Computed values

Sr2MgCu3Ge4 (P-4m2) was studied in DFT-r2SCAN, where its CIE L* equals 71, its CIELAB red-green coordinate a* equals 13, its CIELAB yellow-blue coordinate b* equals 9 and its chroma C* equals 15.

Within r²SCAN+U, Ag2ZnNiF6 (P-1) is found to have a m*h (18° off [101]) of 6.9 m0, a m*h (11° off [110]) of 9.6 m0 and a m*h (15° off [011]) of 16 m0.

Within DFT-r2SCAN, CaGa2As2 (P63/mmc) is found to have an electron effective mass in the ab plane of 0.27 m0 and an electron effective mass along c of 0.21 m0.

Within DFT-r2SCAN, LaPt2In (Amm2) is found to have an abs(CQ) for In of 123 MHz and an In NQR frequency ν_NQR (highest line) of 18.8 MHz.

Within r²SCAN+rVV10 shifted to the HSE06 gap, CeCdBr6 (C2/m) is found to have a n(0) of 2.10, a high-frequency dielectric constant of 4.40, a real part of the complex refractive index at 589 nm of 2.32, an optical birefringence (λ → ∞) of 0.098, an optical birefringence at 589 nm of 0.171 and a direct absorption onset at α = 1 μm⁻¹ of 2.47 eV.

PdGaAl2 (P21/m) was studied in DFT-r2SCAN, where its elastic tensor component C44 equals 54.3 GPa, its elastic tensor component C55 equals 20.5 GPa, its elastic tensor component C66 equals 62.9 GPa, its elastic tensor component C15 equals 1.4 GPa, its elastic tensor component C25 equals 4.6 GPa and its elastic tensor component C35 equals -9.8 GPa.

Ca2TiTaO6 (C2/m) was studied in r²SCAN+U, where its rate of change of the band gap with pressure equals -21.2 meV/GPa, its calculated band-gap deformation potential dE_g/d ln V equals 3.69 eV, its calculated aV (lowest direct gap) equals 2.60 eV, its slope of ln(magnetic moment) vs. ln(volume) equals 0.40 and its modulus of hydrostatic compression equals 174 GPa.

KGaPo2 (I4/mcm) was studied in DFT-HSE06, where its calculated band gap Eg equals 0.85 eV.

Within DFT-r2SCAN, RaHfTeO6 (P-31c) is found to have a heat of formation of -2.54 eV/atom.

Within r²SCAN+rVV10, C16H16O7 (Fdd2) is found to have a minimum C–H interatomic distance of 1.08 Å and a minimum C–O interatomic distance of 1.37 Å.

C8H18Cl3O5Pr (P-1) was studied in r²SCAN+rVV10 shifted to the HSE06 gap, where its refractive index (589 nm, 35° from c) equals 1.65, its refractive index n at 12° from [100] (λ = 589 nm) equals 1.66 and its n (λ = 589 nm, E at 39° to b) equals 1.68.

Mg2PtAu (P4/mmm) was studied in DFT-r2SCAN, where its n(Pt 5d) per atom summed over filled states equals 9.4, its platinum 5d band centre (filled states only, Fermi level at zero) equals -3.20 eV, its n(Au 5d) per atom summed over filled states equals 9.8 and its gold 5d band centre (filled states only, Fermi level at zero) equals -5.29 eV.

Within r²SCAN+rVV10, Li2Ba2SbAs (P-6m2) is found to have a mh (∥ ab) of 0.39 m0 and a hole effective mass along the c axis of 0.70 m0.

Within DFT-r2SCAN, NaCaLaF6 (P3) is found to have a K/μ of 1.98, a longitudinal wave velocity of 5.47 km/s, a transverse speed of sound of 3.01 km/s, a mean sound speed of 3.35 km/s, a Debye temperature TD of 422 K and a κ_min of 1.1 W m⁻¹ K⁻¹.

Within r²SCAN+rVV10, Ta2RuTe4 (P-1) is found to have a heat of formation of -0.41 eV/atom.

V5Mn (Cmmm) was studied in DFT-r2SCAN, where its slope of ln(magnetic moment) vs. ln(volume) equals 5.87 and its modulus of hydrostatic compression equals 122 GPa.

Within DFT-r2SCAN, Sr2Ga5Ge (Cmcm) is found to have an atomic volume of 22.6 A^3/atom.

LiMo2O5(AsO4) (Pmmn) was studied in DFT-r2SCAN, where its m*h,a equals 1.4 m0, its hole eff. mass (b direction) equals 7.0 m0 and its hole effective mass along the c axis equals 34 m0.

SrSb2 (Cmm2) was studied in r²SCAN+rVV10, where its average QTAIM atomic volume of Sr equals 20.1 Å3 and its average QTAIM atomic volume of Sb equals 37.5 Å3.

Li2V(CO3)2 (P21/c) was studied in r²SCAN+U shifted to the HSE06 gap, where its direct absorption onset at α = 1 μm⁻¹ equals 4.18 eV, its calculated absorption edge offset above Eg equals 0.06 eV, its direct absorption onset at α = 10 μm⁻¹ equals 4.47 eV, its direct absorption coefficient at 589 nm equals 0.00 per μm and its η_max of an ideal 0.5 μm thick solar cell (direct transitions only) equals 0.0 %.

TlAuPuTe3 (Cmcm) was studied in r²SCAN+rVV10, where its energy separation to the next valence band of the same spin equals 0.00 eV.

Within DFT-r2SCAN, IrP3O9 (P-1) is found to have an electron DOS mass mde of 3.0 m0, a Nc at room temperature of 1.3e+20 cm^-3, an energy distance from the lowest conduction band to the next of 0.11 eV, a mh* of 4.8 m0, a density-of-states mass md* for holes of 12 m0 and an effective valence band density of states (300 K) of 1e+21 cm^-3.

BiGaF6 (R-3) was studied in DFT-r2SCAN, where its electron band mass equals 0.79 m0.

Within DFT-r2SCAN, Li3Cr2PaSe6 (C2/m) is found to have a selenium 4p band centre (filled states only, Fermi level at zero) of -3.61 eV.

Within DFT-r2SCAN, ZrCu2Zn (Fm-3m) is found to have an imaginary part of the interband dielectric function at 3 eV of 13 and an imaginary part of the interband dielectric function at 5 eV of 14.

Within DFT-r2SCAN, ThCr2Si2-type TlCo2S2 (I4/mmm) is found to have a bulk modulus K of 54 GPa.

Within DFT-r2SCAN, ScMgGaAl (Pmmm) is found to have a minimum Mg–Al interatomic distance of 2.94 Å and a minimum Sc–Ga interatomic distance of 2.94 Å.

Within DFT-r2SCAN, RbGaAs2O7 (P-1) is found to have an average QTAIM atomic volume of Rb of 25.9 Å3, an average QTAIM atomic volume of Ga of 6.8 Å3, an average QTAIM atomic volume of As of 7.8 Å3 and an average QTAIM atomic volume of O of 15.6 Å3.

Cs2Tb6N2Te7 (C2/m) was studied in r²SCAN+rVV10 (remark: 4f levels left out), where its E above hull equals 0.0 meV per atom, its mass per unit volume equals 6.40 g/cc and its SOC-corrected formation energy equals -1.760 eV/atom.

The 121Sb Mössbauer resonance in Sc5SbSe4 (Immm) was studied in DFT-r2SCAN, where its chemical isomer shift of antimony with respect to InSb equals 1.61 mm/s, its Sb quadrupole coupling constant equals 1.71 mm/s, its Vzz at the Sb nucleus equals -3.90 ×10²¹ V/m² and its EFG asymmetry parameter η at the Sb site equals 0.27.

Within DFT-r2SCAN, Ta3Nb6Rh (P21/m) is found to have a heat of formation of -0.12 eV/atom.

Within DFT-r2SCAN, CmCr2B6 (Immm) is found to have an imaginary part of the interband dielectric function at 3 eV of 14 and an imaginary part of the interband dielectric function at 5 eV of 9.9.